DFT results

Calculations on BaCa2PbH2 (P-3m1) with DFT-r2SCAN yield a cell volume per atom of 29.4 Å³/atom.
Calculations on MgTi4C2S (P-6m2) with DFT-r2SCAN yield a cell volume per atom of 14.0 Å³/atom.
Calculations on LuRbO2 (R-3m) with r2SCAN, of the electrons alone, at long wavelengths yield an optical index n of 1.881 and a birefringence of 0.102.
With DFT-r2SCAN, we obtain for Al16Pd9 (Fm-3m) a magnetization M of 0.00 μB/atom.